First-principles data

baddeleyite-type hafnium dioxide, complex formed by silicon incorporated on the hafnium sublattice and an oxygen monovacancy, on the O site with 3 Hf neighbours at a mean 2.08 Å, net spin 0 μB at charge +2 and 1 μB at charge +1 by HISS (remark: one charge is never the lowest (negative U); such values missed their lab check) → photon energy of vertical emission on electron capture at charge +2, if radiative 0.26 eV, vertical excitation energy from the defect level to the CBM, initial charge state +1 3.20 eV
glassy Zn2SiO4, reaction Zn-O + NH3 → Zn-NH2 + H-O of one molecule with one Zn-O bond, at one 1.94 Å bond picked as typical, with the attacked Zn bonded to 4 O, and the leaving O to 1 Si and 2 Zn at angles of 106° and 113° to the bond, at the transition state by r²SCAN+rVV10 (remark: a learned potential made the glass; other bonds change too; the attacked bond doesn't fully break) → ν_imag (rest of the glass frozen) 619 cm-1, Zn···O separation of the attacked centre and the leaving atom 2.26 angstrom, internuclear distance r between the attacked zinc and the nitrogen of the attacking molecule 2.19 angstrom, d(N_molecule–H_transferred) 1.28 angstrom, O(leaving)–H(transferred) distance 1.19 angstrom
bare rutile TiO2(110), reaction SiH3(NiPr2) → SiH3* + NiPr2* (dissociative adsorption), 1.15 nm² cell by transition-state theory on r²SCAN+rVV10 (remark: this method missed its lab check on barriers; sensitive to the slab's thickness) → log10(k/s⁻¹) from the adsorbed state at 100 °C 0.5, log10(k/s⁻¹) from the adsorbed state at 200 °C 3.1, log10(k/s⁻¹) from the adsorbed state at 300 °C 4.8, log10(k/s⁻¹) from the adsorbed state at 400 °C 5.9
α-cristobalite SiO2(101) with 4.9 single silanols per nm², band of the C-C stretch of CH3 bonded to C (mixed with the N-C stretch of CH2 bonded to C and N; the lower in wavenumber of 2 such; one mode per cell) at the reacting site after the step O-H* + Hf(NEtMe)4 → O-Hf(NEtMe)3* + HNEtMe, 1.6 nm² cell by r²SCAN+rVV10 (remark: not checked against measurements; the product may have lower forms) → IR intensity per cell with the field normal to the surface 2.5 km/mol
Hf-site In near the a-HfO2/a-InGaZn4O7 interface, 2.0 Å into the amorphous HfO2 from interface 2, at a site bonded to 8 O by HSE06 (remark: one site in one model; this method missed its lab check) → Fermi contact coupling of 17O at the atom carrying the most spin, charge state 0 -45.7 MHz
a free-standing (101) film of 5 cation layers cut from tetragonal (P42/nmc) Hf0.5Zr0.5O2, indexed on a 3.6 × 3.6 × 5.2 Å cell, Hf and Zr in alternate planes, with 3 H2O taken up on each face per 45 Å² cell by r²SCAN+rVV10 (remark: not checked against measurements; it may have no barrier to the lower form; sensitive to the arrangement of H; only metastable) → avg. bond length of OH bound to 3 cations (lower-E_vac face) 2.32 angstrom, average Bader charge of OH bonded to 3 cations on the surface with the lower vacuum level -0.71 e
ordered Ga0.875Al0.125As [F-43m], bismuth incorporated on the aluminum sublattice, an ordered alloy by DD-RSH-CAM → photoluminescence linewidth at 300 K for recombination of a valence-band hole with the defect in charge state 0 0.22 eV
Ir(111) surface with a (2×2) overlayer of O in fcc hollows at 0.25 ML coverage, band of the symmetric Pt-C stretch of CH3 bonded to Pt (one mode per cell) at the reacting site after the step Pt(MeCp)Me3 → C9H15Pt* + H* (Pt(MeCp)Me3 dissociates at a C-H bond of the ring's methyl), 1.0 nm² cell by r²SCAN+rVV10 (remark: not checked against measurements; the product may have lower forms) → IR intensity per cell with the field normal to the surface 4.9 km/mol
gas-phase conversion of SiCl(CH3)3 to Si(CH3)3(OCH2CH3) via protonolysis by CH3CH2OH with release of HCl by r²SCAN-D4//ωB97X-D3(BJ) → molar reaction enthalpy ΔrH at T = 298 K 5.6 kJ mol⁻¹
α-aluminium oxide [R-3c], interstitial molybdenum atom, net spin 1 μB at charge +1 and 0 μB at charge 0 by r²SCAN (remark: this method missed its lab check) → (1+/0) charge transition level above the VBM 5.23 eV, (1+/0) charge transition level below the CBM 1.92 eV
ruthenium metal (Ru) [P63/mmc], unsupported (10-10) film with a thickness of 1.17 nm, made, 10 atomic layers, both faces Ru-terminated and cut 0.78 Å above the next layer, with 8.7 Cl atoms/nm² adsorbed in an ordered layer on the top face by RPBE on rescaled r²SCAN geometries (remark: not checked against measurements; the adsorbed atoms are so close that they probably repel and overlap) → adsorption energy per Cl atom relative to ½ Cl2 (negative = bound, no ZPE) -1.29 eV
indium(III) phosphide (InP) [F-43m], perfect dislocation of pure screw character, Burgers vector 1/2⟨110⟩, line along ⟨110⟩, core structure: glide set, reconstructed with a double period, dipole array with cores 20 Å apart by dielectric-dependent r²SCAN hybrid on r²SCAN geometries (remark: the same calculation in HSE06 missed its lab check) → E_HOMO − E_VBM(bulk), with bulk Eg = 1.5 eV 0.14 eV, E_LUMO − E_VBM(bulk) (bulk Eg = 1.5 eV) 1.39 eV
dissociation of adsorbed CH3CH2OH into adsorbed CH3CH2O and H on (CH3)3CN-precovered Mo(110) (2.9 (CH3)3CN per nm²), 1.75 nm² cell by r²SCAN+rVV10//rev-vdW-DF2 (remark: the same calculation in rev-vdW-DF2 missed its lab check on clean surfaces' barriers; any barrier to entering the layer is left out) → apparent activation barrier, referenced to the gas-phase reactant -0.35 eV
cubic BN (F-43m) with Zn on 3.12% of the B sites (2.7×10²¹ cm⁻³), periodic array of neutral dopants, at the undoped r2SCAN lattice, no spin-orbit coupling by HSE06 on r²SCAN geometries (remark: not checked against measurements; its carriers are neither clearly free nor bound) → conduction-band shift ΔEc relative to the undoped crystal, aligned at the host cores 0.108 eV, spectral weight retained by the conduction band edge 96 %, Zn character of the CBM 4.4 %
glassy As2Se3, one HF molecule by transition-state theory on rev-vdW-DF2 on r²SCAN+rVV10 geometries (remark: not checked against measurements; a learned potential made the glass; may hold only below about 10^3 Pa; uncertain by an order of magnitude or more; a real film may be far more permeable; in some cells a lower path may be missing, or the gas only turns or shifts at the saddle) → median log10 gas permeability over 5 cells (mol·m⁻¹·s⁻¹·Pa⁻¹, dilute limit, 25 °C) -19.0
decomposition of adsorbed Mo(NH3)(CO)5 to adsorbed Mo(CO)5 and NH3 over the Mo/N-terminated (001) surface of β-Mo2N by harmonic transition-state theory on RPBE//rev-vdW-DF2 (remark: the program warned about an electronic state; only an estimate, as no saddle converged; further bonds break past the saddle) → log10 of the reverse reaction rate per site in s⁻¹ at unit coverages and 300 °C -1.9
glassy Y2O3, one He atom, at one cell's bottleneck, in a ring of 4 Y and 4 O atoms, centred 2.01 Å from the nearest atom of the undisturbed glass, closest contact He to O 2.20 Å by r²SCAN on r²SCAN+rVV10 geometries (remark: not checked against measurements; a learned potential made the glass) → permeation activation energy EP (maximum along the most favorable pathway through the glass, measured from the free gas) 0.71 eV, overall diffusion barrier along the optimal minimum-energy path (MEP) through the glass, referenced to the lowest-energy site 0.51 eV
amorphous Ga-Zn oxide (Ga:Zn = 5:1), O atom (bonded to 3 Ga; 3.81 Å from the defect) at interstitial H (charge -1; as H on metal; nearest metals Ga at 1.7 Å, Ga at 1.9 Å, Ga at 2.7 Å, Ga at 3.3 Å and Ga at 3.4 Å) by LAK on r²SCAN geometries (remark: such values missed their lab check; a learned potential made the glass; usually not the lowest form at this charge) → nuclear quadrupole coupling constant C_Q of ¹⁷O 5.45 MHz
gaseous CoO, name: cobalt monoxide by binary-encounter-Bethe (BEB) theory on G0W0 levels//ωB97X-D3(BJ) (remark: not checked against measurements) → electron-impact ionisation rate coefficient for Maxwellian electrons at kT = 2 eV 2.3e-16 m³/s, electron-impact ionisation rate coefficient for Maxwellian electrons at kT = 3 eV 1.6e-15 m³/s, electron-impact ionisation rate coefficient for Maxwellian electrons at kT = 5 eV 8.9e-15 m³/s, electron-impact ionisation rate coefficient for Maxwellian electrons at kT = 10 eV 4.1e-14 m³/s
near-interfacial O_i defect in an a-ZrO2/a-Al2O3 stack, 4.4 Å into the amorphous ZrO2 from interface 2, bonded to 2 O + 1 Zr at charge +2, bonded to 3 Zr at charge -2 by HISS (remark: one site in one model; a metastable level in HSE06; the same calculation in HSE06 missed its lab check) → (0/-1) charge transition level above the VBM of amorphous ZrO2 2.49 eV
non-crystalline InGaZnO4, In atom (bonded to 5 O; to 6 O without the defect; 3.93 Å from the defect) at an O vacancy with one H 2.2 Å away (charge -1; as H on metal; the missing O was bonded to 1 In, 1 Ga and 1 Zn; the metals nearest to the vacant site are In at 1.6 Å, Ga at 1.7 Å, Zn at 2.5 Å, Zn at 2.7 Å and Ga at 3.7 Å) by LAK on r²SCAN geometries (remark: such values missed their lab check, which had only other elements; a learned potential made the glass; metals trap two of the electrons, and in HSE06 such forms are almost never as stable as charge +1) → ¹¹⁵In quadrupolar coupling constant C_Q 155 MHz
amorphous GeSe, reaction Ge-Se + HCl → Ge-Cl + H-Se of one molecule with one Ge-Se bond, at one 2.43 Å bond picked as typical, with the attacked Ge bonded to 2 Se and 1 Ge, and the leaving Se to 2 Ge at an angle of 104° to the bond by PBE0-D3(BJ) on r²SCAN+rVV10 geometries (remark: the same calculation in r2SCAN+rVV10 missed its lab check on reaction energies; a learned potential made the glass; the attacked bond doesn't fully break) → energy of reaction from the separated gas molecule and glass, negative when energetically favored 0.56 eV
bixbyite indium sesquioxide, complex formed by zirconium incorporated on the indium sublattice and an oxygen interstitial, charge 0, spin 1/2, on the In site with 6 O at a mean 2.19 Å, about C1 symmetry, nucleus: O with 1 Zr at 2.08 Å, 1 O at 2.09 Å and 2 In at 2.09 to 2.19 Å, 2.09 Å from the atom with the most spin by r²SCAN on HSE06 geometries (remark: this charge is never the stable one; in a test radical the isotropic part was over 25% off the all-electron value) → ¹⁷O A_iso -91.6 MHz, ¹⁷O dipolar hyperfine coupling T (A∥ = a_iso + 2T) -64.7 MHz
polar orthorhombic (Pca21) HfO2 with Si on 6.25% of the cation sites and Sn on 6.25% of the cation sites, stress-free, one quasi-random Hf28Si2Sn2O64 cell, uniform polarization reversal with the polar and spacer layers swapping roles by r²SCAN+rVV10 (remark: this method missed its lab check; the polar phase is strongly distorted; real films switch at far lower fields) → intrinsic coercive field from the maximum slope of the switching path, forward 6.6 MV/cm, backward intrinsic coercive field (maximum-slope estimate from the switching path) 6.8 MV/cm
amorphous indium-zinc oxide (1:3 In:Zn), In atom (bonded to 5 O; 3.09 Å from the defect) at interstitial H (charge +1; as a hydroxyl; nearest metals Zn at 2.4 Å, In at 2.5 Å, Zn at 2.5 Å, In at 2.6 Å and Zn at 3.0 Å) by HSE06 on r²SCAN geometries (remark: such values missed their lab check, which had only other elements; a learned potential made the glass) → ¹¹⁵In quadrupolar coupling constant C_Q -289 MHz
the reaction SiHCl3* → SiHCl2* + Cl* on Si-terminated tetragonal MoSi2(112) precovered with 5.6 I per nm², 1.24 nm² cell by rev-vdW-DF2 (remark: this method missed its lab check on clean surfaces' barriers; the barrier may be too high, as the path starts above the reactants' lowest state; the surface itself rearranges; the layer rearranges into a higher form than its reference, and a lower one may exist; the search may have missed a lower arrangement of the layer) → apparent activation barrier, referenced to the gas-phase reactant 1.38 eV
the third transition state in the aqueous cleavage of the Si-O bond of Si(OSiH3)3-OSiH3 (a cluster model of SiO2) by HF with H3PO4, 3 further explicit waters, etchant at 1 mol/L, its parts already together, associative path; at this point: Si-O breaks by B3LYP-D4/C-PCM → Si–O distance to the leaving group 2.334 angstrom, absolute value of the imaginary frequency 95 cm-1
cyclo[CCHCH2CH2CHCHCHCH] adsorbate on the Al/Cu-terminated (101) surface of the θ phase of CuAl2 by RPBE//rev-vdW-DF2 (remark: the same calculation in rev-vdW-DF2 missed its lab check) → formation energy relative to CH4(g) and H2(g) 10.88 eV
non-crystalline In–Ga–Zn oxide with [In]:[Ga]:[Zn] = 2:1:1, metal with a share of the trapped electrons at interstitial H (charge -1; with two electrons trapped on metals) by LAK ΔSCF on r²SCAN geometries (remark: not checked against measurements; a learned potential made the glass; without the cell's charged background, about 0.2 eV higher per unit of positive charge; most sites may ionize in a larger cell; some sites aren't minima in HSE06; most sites include a lasting rearrangement of the glass; most sites are probably less stable than at charge +1) → In 3d BE shift vs. the defect-free film's In mean (average of 45 In sites) -0.41 eV, ΔEB(In 3d) relative to the In average in the defect-free film (minimum of 45 In sites) -1.00 eV, highest indium 3d binding-energy shift among the 45 sites occupied by indium, with that element's mean in the defect-free film taken as zero 0.22 eV, mean shift in In 3d core-electron binding energy (ΔCEBE) across the 10 sites whose first coordination shell is 3 O, measured from the In average in the defect-free film -0.29 eV, mean shift in In 3d core-electron binding energy (ΔCEBE) across the 24 sites whose first coordination shell is 4 O, measured from the In average in the defect-free film -0.41 eV, mean shift in In 3d core-electron binding energy (ΔCEBE) across the 11 sites whose first coordination shell is 5 O, measured from the In average in the defect-free film -0.53 eV
amorphous gallium-zinc oxide (1:1 Ga:Zn), O atom (bonded to 2 Ga and 1 Zn; 2.75 Å from the defect) at an O vacancy holding two H (charge 0; as two H on metals; the missing O was bonded to 2 Ga and 1 Zn; nearest metals Ga at 1.8 Å, Zn at 2.0 Å, Zn at 3.0 Å, Zn at 3.1 Å and Ga at 3.2 Å) by r²SCAN (remark: such values missed their lab check; a learned potential made the glass; includes a lasting rearrangement of the glass) → nuclear quadrupole coupling constant C_Q of ¹⁷O 4.86 MHz, EFG asymmetry parameter η 0.52
β-Ga2O3 [C2/m], interstitial Ni, charge +2, 2 unpaired electrons, no free-carrier scattering, 1e20 defects/cm³, averaged over directions by r²SCAN + T-matrix and Boltzmann transport (remark: this method missed its lab check on dopants that give free carriers; the defect's scattering is probably a little low; leaves out scattering by the defect's spin or reorientation; probably a little high, from the phonon mesh) → lattice thermal conductivity reduction at 300 K 25 %, added lattice thermal resistivity Δ(1/κL) at 300 K 17 m K/kW
(La, Na) co-doped Ruddlesden-Popper Sr5Ti4O13 (1 La and 1 Na on Sr sites per 2 formula units), lowest arrangement found, stress-free, space group P1, the ideal Ruddlesden-Popper cell's axes a ≤ b by PBEsol on r²SCAN+rVV10 geometries (remark: not checked against measurements) → avg. Sr Born effective charge (BEC, aa component) 2.47 e, mean Sr BEC along b 2.47 e, mean cc component of the Born effective charge tensor of Sr 2.71 e, avg. La Born effective charge (BEC, aa component) 4.19 e, mean La BEC along b 4.18 e, mean cc component of the Born effective charge tensor of La 3.71 e